Relaxed structures from a DFT study of interstitial Li at the P core of the 90° Shockley partial in GaP (F-43m)

They can include metastable forms and reference structures, such as a clean host or a free molecule. Learned potentials proposed many of the starting structures, and made any amorphous part.

The defect in the dipole's cell (Ga288LiP288, charge +1), relaxed in r2SCAN:
577
Lattice="18.8726 -18.9398 0.0166 21.1277 18.9398 -0.0294 0 0 15.4207" pbc="T T T"
Ga 21.851 -15.377 0.011
Ga 17.314 -12.215 0.009
P 17.279 -9.852 0.007
P 10.559 -9.849 0.019
Ga 19.512 -9.068 0.005
P 19.546 -6.705 0.005
P 26.157 -6.722 0.001
Ga 28.373 -5.973 0.019
Ga 8.265 -5.872 0.015
Ga 21.774 -5.916 0.002
P 21.895 -3.55 -0.001
P 28.435 -3.601 0.013
P 34.83 -3.642 -0.006
P 8.176 -3.514 0.012
Ga 3.657 -2.754 0.013
Ga 17.498 -2.754 0
P 17.836 -0.405 0
Ga 1.055 0.4 0.012
Ga 7.593 0.391 0.048
P 34.089 2.719 -0.015
P 20.336 2.761 -0.005
P 13.814 2.885 -0.009
Ga 29.398 3.49 0.045
Ga 16.005 3.606 0
Ga 22.572 3.565 -0.008
P 16.074 5.949 0.006
P 22.682 5.924 -0.003
P 29.432 5.872 0.032
Ga 18.277 6.721 -0.002
Ga 24.918 6.709 0
Ga 31.676 6.703 -0.011
P 11.669 9.047 -0.011
P 18.296 9.075 0.003
P 24.955 9.074 -0.002
Ga 13.877 9.806 0.026
Ga 20.504 9.867 -0.006
Ga 27.189 9.87 0.008
P 20.465 12.228 -0.01
P 27.165 12.237 -0.007
Ga 16.046 12.944 -0.005
Ga 22.68 13.021 -0.013
P 22.567 15.381 -0.023
Ga 18.124 16.148 -0.021
P 3.299 -0.4 0.066
P 13.851 12.156 0.067
Ga 30.655 -2.911 0.217
Ga 13.39 0.586 0.231
P 31.254 -0.609 0.728
Ga 11.165 0.583 1.292
P 33.312 -0.588 1.648
P 11.774 -3.426 1.788
P 10.555 2.829 1.824
P 16.327 -16.168 1.928
Ga 18.553 -15.365 1.938
P 18.431 -13.01 1.935
P 25.042 -12.983 1.913
Ga 13.927 -12.238 1.934
Ga 20.652 -12.223 1.933
P 13.913 -9.858 1.932
P 20.614 -9.863 1.931
P 27.219 -9.863 1.915
Ga 16.161 -9.062 1.936
Ga 22.829 -9.072 1.93
Ga 29.439 -9.146 1.928
P 29.431 -6.808 1.935
P 16.198 -6.692 1.94
P 22.855 -6.714 1.929
P 9.451 -6.627 1.938
Ga 18.446 -5.912 1.934
Ga 25.071 -5.946 1.926
Ga 11.712 -5.81 1.873
P 25.158 -3.582 1.921
P 4.825 -3.528 1.948
P 18.573 -3.547 1.938
Ga 33.747 -2.92 1.934
Ga 27.37 -2.845 1.934
Ga 14.126 -2.695 1.903
Ga 20.819 -2.748 1.924
P 27.659 -0.476 1.864
P 21.145 -0.394 1.906
Ga 23.404 0.407 1.856
Ga 37.768 0.415 1.88
P 4.073 2.763 1.921
P 17.044 2.76 1.927
P 23.695 2.76 1.909
Ga 25.967 3.531 1.914
Ga 32.879 3.484 1.89
Ga 6.244 3.609 1.889
Ga 19.255 3.557 1.926
Ga 12.717 3.668 1.897
P 19.36 5.918 1.926
P 26.052 5.901 1.923
P 32.795 5.863 1.917
P 12.764 5.995 1.924
Ga 8.37 6.737 1.873
Ga 14.979 6.713 1.933
Ga 21.577 6.718 1.925
P 14.985 9.057 1.949
P 21.613 9.081 1.924
P 28.335 9.071 1.937
Ga 17.186 9.843 1.932
Ga 23.837 9.876 1.924
P 17.148 12.199 1.932
P 23.811 12.241 1.919
Ga 19.347 12.998 1.919
Ga 26.04 13.048 1.923
P 19.235 15.359 1.904
Ga 21.43 16.167 1.903
P 21.111 18.53 1.904
Ga 9.439 -9.019 1.95
Ga 31.627 -6.065 2.037
Ga 7.059 -2.682 1.979
P 14.639 -0.382 1.977
Ga 4.45 0.407 1.978
Ga 16.835 0.396 1.951
Ga 28.302 6.684 1.961
P 6.734 -0.328 2.099
P 30.473 2.653 2.053
P 31.587 -3.721 2.168
Ga 29.797 0.329 2.309
P 11.318 -0.349 3.521
Ga 34.388 0.369 3.732
Ga 26.118 -9.116 3.847
P 12.815 -6.629 3.833
Ga 24.114 -2.77 3.847
Ga 10.759 -2.64 3.768
P 24.384 -0.41 3.822
P 36.638 -0.423 3.764
Ga 1.077 0.405 3.84
Ga 26.584 0.385 3.756
P 34.06 2.747 3.834
P 13.745 2.764 3.813
P 20.349 2.762 3.85
P 7.283 2.887 3.837
Ga 15.952 3.543 3.849
Ga 22.586 3.561 3.842
Ga 36.348 3.569 3.828
Ga 9.481 3.654 3.768
P 22.694 5.926 3.847
P 9.468 5.994 3.794
Ga 11.672 6.74 3.849
Ga 24.931 6.72 3.848
P 24.975 9.092 3.848
P 20.457 12.216 3.847
P 27.22 12.293 3.846
Ga 22.67 13.011 3.844
P 22.553 15.371 3.833
Ga 18.131 16.149 3.828
P 19.652 -16.174 3.864
Ga 21.861 -15.377 3.868
P 15.071 -13.016 3.862
P 21.748 -13.02 3.861
Ga 17.314 -12.223 3.861
Ga 23.953 -12.23 3.855
P 10.559 -9.86 3.873
P 17.28 -9.861 3.86
P 23.91 -9.877 3.855
Ga 19.513 -9.075 3.858
Ga 12.796 -9.019 3.854
P 26.117 -6.774 3.854
P 19.549 -6.713 3.857
Ga 28.337 -6.095 3.862
Ga 15.084 -5.87 3.865
Ga 21.773 -5.918 3.855
Ga 8.338 -5.766 3.872
P 28.329 -3.769 3.851
P 21.891 -3.556 3.851
P 34.838 -3.616 3.877
P 15.181 -3.501 3.873
P 8.359 -3.356 3.874
Ga 3.636 -2.764 3.864
Ga 17.472 -2.738 3.864
P 3.3 -0.405 3.862
P 17.831 -0.39 3.913
Ga 13.529 0.386 3.886
Ga 20.083 0.404 3.865
Li 31.813 1.563 3.895
P 27.058 2.715 3.871
P 16.046 5.904 3.858
P 29.425 5.867 3.917
Ga 18.256 6.693 3.853
Ga 31.676 6.689 3.857
P 11.665 9.077 3.856
P 18.284 9.053 3.855
Ga 13.885 9.798 3.884
Ga 20.493 9.854 3.852
Ga 27.215 9.907 3.857
P 13.869 12.138 3.924
Ga 16.048 12.958 3.865
Ga 29.359 3.488 3.973
Ga 30.447 -2.933 4.096
Ga 7.729 0.58 4.098
P 29.884 -0.614 4.647
Ga 9.949 0.575 5.163
P 27.803 -0.598 5.513
P 33.407 -0.453 5.69
Ga 37.748 0.403 5.716
P 10.522 2.822 5.679
Ga 12.725 3.573 5.748
Ga 8.374 6.729 5.737
P 21.126 18.539 5.735
P 16.308 -16.177 5.793
Ga 18.541 -15.376 5.791
P 18.423 -13.017 5.792
P 25.041 -12.982 5.795
Ga 13.957 -12.203 5.794
Ga 20.647 -12.23 5.79
P 20.608 -9.869 5.788
P 27.221 -9.864 5.775
P 13.929 -9.835 5.778
Ga 16.173 -9.055 5.786
Ga 22.823 -9.079 5.781
Ga 29.435 -9.125 5.802
Ga 9.439 -9.023 5.801
P 29.43 -6.785 5.81
P 16.21 -6.692 5.78
P 22.846 -6.722 5.784
P 9.45 -6.631 5.797
Ga 25.062 -5.965 5.782
Ga 18.454 -5.912 5.784
Ga 11.709 -5.813 5.78
P 4.801 -3.554 5.785
P 18.582 -3.552 5.78
P 25.135 -3.608 5.781
P 11.761 -3.424 5.778
Ga 27.343 -2.914 5.761
Ga 20.826 -2.753 5.78
Ga 33.729 -2.836 5.789
Ga 7.021 -2.696 5.783
Ga 14.084 -2.675 5.822
P 21.153 -0.4 5.787
Ga 4.294 0.398 5.82
Ga 16.683 0.404 5.833
Ga 23.378 0.418 5.768
P 4.067 2.766 5.783
P 17.024 2.757 5.782
P 23.677 2.77 5.779
Ga 19.249 3.547 5.774
Ga 6.247 3.61 5.787
Ga 25.933 3.56 5.776
Ga 32.94 3.577 5.843
P 12.753 5.929 5.762
P 19.356 5.911 5.779
P 26.04 5.922 5.784
P 32.845 5.927 5.782
Ga 14.962 6.69 5.788
Ga 21.576 6.708 5.775
Ga 28.288 6.708 5.82
P 14.979 9.04 5.808
P 21.61 9.071 5.777
P 28.329 9.086 5.792
Ga 17.184 9.826 5.782
Ga 23.835 9.863 5.776
P 17.154 12.181 5.781
P 23.803 12.227 5.77
Ga 19.347 13.002 5.774
Ga 26.03 13.029 5.768
P 19.236 15.367 5.762
Ga 21.433 16.174 5.76
Ga 31.635 -6.053 5.864
P 31.603 -3.706 5.947
P 6.481 -0.383 5.855
P 14.389 -0.324 5.941
P 30.695 2.699 5.938
Ga 31.251 0.371 6.324
P 9.795 -0.373 7.371
Ga 10.403 -2.665 7.616
P 24.543 -0.408 7.631
Ga 26.841 0.389 7.588
Ga 34.535 0.375 7.577
Ga 9.496 3.624 7.623
P 19.643 -16.176 7.722
Ga 21.851 -15.377 7.722
P 15.077 -13.006 7.723
P 21.751 -13.015 7.718
Ga 17.314 -12.215 7.722
Ga 23.949 -12.192 7.71
P 10.559 -9.851 7.731
P 17.28 -9.852 7.718
P 23.922 -9.841 7.71
Ga 19.512 -9.068 7.716
Ga 26.138 -9.078 7.702
Ga 12.805 -9.043 7.711
P 12.843 -6.669 7.687
P 19.547 -6.705 7.716
P 26.157 -6.721 7.712
Ga 28.372 -5.972 7.731
Ga 8.265 -5.872 7.726
Ga 15.103 -5.896 7.711
Ga 21.775 -5.916 7.713
P 28.433 -3.6 7.727
P 34.832 -3.645 7.702
P 8.176 -3.514 7.723
P 15.229 -3.538 7.706
P 21.897 -3.549 7.71
Ga 3.658 -2.754 7.724
Ga 17.498 -2.754 7.71
Ga 24.125 -2.757 7.703
P 17.835 -0.405 7.711
P 36.736 -0.422 7.661
Ga 1.056 0.4 7.729
Ga 20.063 0.406 7.695
P 27.102 2.735 7.675
P 34.09 2.718 7.726
P 7.335 2.775 7.693
P 20.335 2.761 7.706
P 13.814 2.885 7.702
Ga 16.005 3.606 7.71
Ga 22.571 3.566 7.704
Ga 36.318 3.575 7.706
P 16.074 5.949 7.716
P 22.682 5.925 7.708
P 29.431 5.872 7.741
P 9.463 5.966 7.659
Ga 11.674 6.706 7.688
Ga 18.277 6.721 7.708
Ga 24.918 6.71 7.714
Ga 31.677 6.702 7.717
P 11.669 9.046 7.699
P 18.296 9.075 7.713
P 24.955 9.074 7.709
Ga 13.877 9.806 7.736
Ga 20.504 9.867 7.705
Ga 27.189 9.87 7.72
P 20.465 12.228 7.702
P 27.165 12.237 7.704
Ga 16.047 12.941 7.703
Ga 22.68 13.021 7.698
P 22.567 15.381 7.69
Ga 18.125 16.146 7.691
P 3.299 -0.4 7.778
Ga 7.593 0.391 7.758
Ga 29.388 3.491 7.821
P 13.851 12.155 7.778
Ga 30.653 -2.924 7.939
Ga 13.39 0.587 7.941
P 31.258 -0.632 8.502
Ga 11.165 0.583 9.003
P 33.334 -0.604 9.361
P 11.774 -3.425 9.498
P 10.555 2.828 9.534
P 16.327 -16.168 9.648
P 18.431 -13.01 9.646
P 25.042 -12.983 9.623
Ga 20.651 -12.223 9.644
P 13.912 -9.86 9.643
P 20.615 -9.863 9.641
P 27.218 -9.864 9.625
Ga 16.159 -9.064 9.648
Ga 22.829 -9.071 9.641
Ga 29.439 -9.148 9.638
P 29.43 -6.81 9.645
P 22.857 -6.712 9.639
P 9.451 -6.626 9.648
Ga 18.445 -5.912 9.645
Ga 25.073 -5.942 9.637
Ga 11.712 -5.809 9.583
P 25.165 -3.577 9.632
P 18.573 -3.547 9.648
Ga 33.753 -2.931 9.646
Ga 27.376 -2.828 9.648
Ga 14.126 -2.695 9.613
Ga 20.819 -2.748 9.635
P 27.702 -0.464 9.577
P 21.145 -0.394 9.616
Ga 23.405 0.407 9.568
Ga 37.755 0.413 9.606
P 4.073 2.763 9.631
P 17.043 2.76 9.637
P 23.696 2.76 9.62
Ga 32.838 3.447 9.647
Ga 25.969 3.53 9.632
Ga 6.244 3.609 9.599
Ga 19.255 3.558 9.637
Ga 12.717 3.667 9.608
P 32.795 5.846 9.63
P 19.36 5.919 9.637
P 26.053 5.901 9.634
P 12.764 5.995 9.634
Ga 8.37 6.736 9.583
Ga 14.979 6.713 9.643
Ga 21.577 6.718 9.636
P 21.613 9.081 9.635
P 28.335 9.071 9.647
Ga 17.186 9.843 9.641
Ga 23.837 9.876 9.635
P 17.148 12.199 9.641
P 23.811 12.241 9.63
Ga 19.346 13 9.631
Ga 26.04 13.048 9.634
P 19.233 15.361 9.618
Ga 21.427 16.169 9.615
P 21.103 18.53 9.615
Ga 18.548 -15.366 9.651
Ga 13.918 -12.243 9.652
Ga 9.439 -9.018 9.662
P 16.198 -6.693 9.65
P 4.824 -3.528 9.659
Ga 7.059 -2.682 9.689
P 14.639 -0.381 9.687
Ga 4.449 0.407 9.69
Ga 16.835 0.397 9.662
Ga 28.305 6.683 9.676
P 14.985 9.057 9.659
Ga 31.627 -6.071 9.751
P 6.734 -0.328 9.809
P 30.49 2.655 9.773
P 31.591 -3.729 9.887
Ga 29.843 0.371 10.1
P 11.318 -0.349 11.231
Ga 34.308 0.391 11.433
P 12.815 -6.628 11.543
Ga 10.759 -2.64 11.478
P 24.39 -0.41 11.53
P 36.596 -0.414 11.472
Ga 26.593 0.384 11.455
P 34.052 2.74 11.546
P 13.745 2.764 11.524
P 7.283 2.887 11.547
Ga 36.304 3.56 11.535
Ga 9.481 3.653 11.479
P 9.468 5.993 11.505
P 22.551 15.371 11.544
Ga 18.125 16.167 11.538
P 19.652 -16.175 11.575
Ga 21.86 -15.377 11.578
P 15.071 -13.019 11.572
P 21.747 -13.021 11.572
Ga 17.309 -12.224 11.571
Ga 23.952 -12.231 11.565
P 10.56 -9.859 11.582
P 17.28 -9.862 11.57
P 23.909 -9.878 11.566
Ga 19.512 -9.075 11.568
Ga 26.117 -9.118 11.557
Ga 12.795 -9.018 11.563
P 26.116 -6.776 11.564
P 19.549 -6.712 11.567
Ga 28.335 -6.098 11.572
Ga 15.084 -5.869 11.575
Ga 21.773 -5.918 11.564
Ga 8.338 -5.765 11.582
P 28.328 -3.774 11.56
P 21.892 -3.556 11.56
P 34.841 -3.623 11.59
P 15.181 -3.501 11.583
P 8.359 -3.355 11.584
Ga 3.634 -2.763 11.575
Ga 24.115 -2.769 11.555
Ga 17.472 -2.737 11.573
P 3.297 -0.405 11.572
P 17.831 -0.39 11.623
Ga 1.072 0.404 11.551
Ga 13.529 0.386 11.597
Ga 20.083 0.404 11.574
P 27.072 2.715 11.58
P 20.349 2.762 11.56
Ga 15.951 3.543 11.559
Ga 22.587 3.561 11.552
P 16.046 5.905 11.569
P 22.695 5.926 11.558
P 29.426 5.864 11.626
Ga 11.672 6.739 11.559
Ga 18.255 6.694 11.564
Ga 24.932 6.719 11.559
Ga 31.677 6.689 11.564
P 11.665 9.076 11.566
P 18.284 9.053 11.566
P 24.976 9.092 11.558
Ga 13.885 9.795 11.595
Ga 20.493 9.855 11.563
Ga 27.215 9.906 11.567
P 13.87 12.133 11.636
P 20.456 12.217 11.558
P 27.22 12.293 11.556
Ga 16.048 12.956 11.577
Ga 22.669 13.012 11.554
Ga 29.391 3.478 11.687
Ga 30.442 -2.931 11.811
Ga 7.729 0.58 11.808
P 29.872 -0.619 12.355
Ga 9.949 0.575 12.873
P 27.797 -0.61 13.221
P 33.42 -0.465 13.403
Ga 37.731 0.402 13.412
P 10.522 2.821 13.39
Ga 8.374 6.728 13.448
P 21.116 18.541 13.444
P 16.305 -16.175 13.493
Ga 18.534 -15.377 13.499
P 18.422 -13.017 13.501
P 25.041 -12.983 13.505
Ga 13.952 -12.204 13.497
Ga 20.645 -12.231 13.5
P 20.607 -9.87 13.498
P 27.221 -9.865 13.486
P 13.928 -9.835 13.487
Ga 16.172 -9.055 13.495
Ga 22.822 -9.08 13.491
Ga 29.435 -9.126 13.512
Ga 9.439 -9.021 13.508
P 29.43 -6.786 13.52
P 16.209 -6.692 13.49
P 22.845 -6.724 13.494
P 9.45 -6.63 13.507
Ga 25.06 -5.968 13.492
Ga 18.454 -5.912 13.493
Ga 11.709 -5.812 13.49
P 4.801 -3.554 13.494
P 18.582 -3.552 13.49
P 25.131 -3.613 13.491
P 11.761 -3.424 13.488
Ga 27.338 -2.92 13.469
Ga 20.826 -2.753 13.489
Ga 33.731 -2.834 13.499
Ga 7.021 -2.696 13.493
Ga 14.085 -2.675 13.533
P 21.154 -0.4 13.495
Ga 4.294 0.398 13.529
Ga 16.683 0.404 13.543
Ga 23.379 0.418 13.473
P 4.066 2.766 13.493
P 17.024 2.757 13.492
P 23.68 2.769 13.488
Ga 19.249 3.547 13.485
Ga 6.247 3.609 13.497
Ga 12.724 3.573 13.458
Ga 25.939 3.556 13.479
Ga 32.92 3.555 13.503
P 12.753 5.929 13.473
P 19.356 5.912 13.49
P 26.042 5.92 13.494
P 32.845 5.918 13.487
Ga 14.962 6.689 13.499
Ga 21.576 6.708 13.485
Ga 28.291 6.707 13.525
P 14.979 9.039 13.519
P 21.61 9.071 13.487
P 28.33 9.086 13.503
Ga 17.184 9.827 13.494
Ga 23.835 9.864 13.485
P 17.154 12.182 13.494
P 23.803 12.227 13.48
Ga 19.345 13.005 13.483
Ga 26.03 13.029 13.478
P 19.232 15.37 13.469
Ga 21.429 16.176 13.47
Ga 31.635 -6.054 13.574
P 6.481 -0.383 13.566
P 30.689 2.703 13.623
P 31.605 -3.709 13.655
P 14.389 -0.324 13.652
Ga 31.283 0.409 13.925
P 9.795 -0.373 15.082
Ga 10.403 -2.665 15.326
P 24.538 -0.409 15.339
Ga 26.834 0.387 15.278
Ga 34.532 0.372 15.285
Ga 9.496 3.624 15.334
P 19.643 -16.176 15.429
P 15.077 -13.005 15.428
P 21.751 -13.015 15.428
Ga 23.949 -12.192 15.42
P 23.922 -9.841 15.421
Ga 26.138 -9.078 15.412
Ga 12.805 -9.042 15.418
P 12.843 -6.668 15.398
Ga 15.104 -5.896 15.42
P 15.229 -3.538 15.416
Ga 24.123 -2.759 15.411
P 36.735 -0.421 15.371
Ga 20.064 0.405 15.404
P 27.106 2.734 15.384
P 7.335 2.775 15.403
Ga 36.318 3.576 15.401
P 9.463 5.966 15.37
Ga 11.674 6.707 15.398
